Calculated properties

With PET-OMAD-S (machine-learned potential), we obtain for MgCdHgSe3 (Cm) an energy of formation of -0.65 eV per atom. Calculations on Hf$_2$Mo (#63) with hybrid DFT (HSE06) yield a density of states within about 0.2 eV of the Fermi level of 0.763 states/eV per atom, a shear modulus (Hill average) of 53.19 GPa, a Young's modulus (Hill average) of 140.0 GPa, a Poisson's ratio (Hill average) of 0.317, a longitudinal speed of sound in a polycrystal of 3.973 km/s and a transverse speed of sound in a polycrystal of 2.058 km/s.